Simulation summary

crystal  space group  system  method  remark  result  lab value
HfZrTaSe6  -  neutral Se-site vacancy (VSe) (next to 1 Hf and 2 Zr) in a sheet, 27-atom cell, from the pure elements  PW91  doubtful: it includes the strain energy of another functional's geometry  defect formation enthalpy ΔHf 2.57 eV  -
ordered Hf0.75Zr0.25O2  #111  neutral Hf-site vacancy (VHf) (site 1 of 2), 24-atom cell, from the pure elements  DFT (PBEsol)  -  defect formation enthalpy ΔHf 16.75 eV  -
sodium yttrium sulfide  #166  neutral Y-site vacancy (VY), 28-atom cell, from the pure elements  DFT (PBE)  doubtful: it includes the strain energy of another functional's geometry  defect formation enthalpy ΔHf 9.68 eV  -
ordered LiBr0.25Cl0.75  #221  -  DFT (PBEsol)  -  ρ 2.587 g/cm^3; mean nearest-neighbour distance 2.580 Å; lattice parameter along the a axis 5.160 Å; mean Br–neighbor distance (6 nearest neighbors) 2.580 Å; mean Cl–neighbor distance (6 nearest neighbors) 2.580 Å  -
Hf2Ta3C5  R-3m  -  DFT (PBE)  -  density of states within about 0.4 eV of the Fermi energy 0.266 states/eV per atom  -
(110) zincblende cadmium monosulfide surface  -  12.4 Å film  HSE06@PBE  -  E_vac − E_CBM 4.30 eV  CdS (P63mc): electron affinity 4.5 eV (approximate value)
(0001) β-trisilicon tetranitride surface  #176  4.4 Å film  hybrid DFT (HSE06)  -  computed band gap Eg 2.40 eV  bulk Si3N4 (amorphous): band gap 5.0 eV (298 K)
WMoSTe3  P3m1  neutral S vacancy, 24-atom cell, from the pure elements  PET-OMat-S (machine-learned potential)  doubtful: it includes the strain energy of another functional's geometry  defect formation enthalpy ΔHf 3.18 eV  -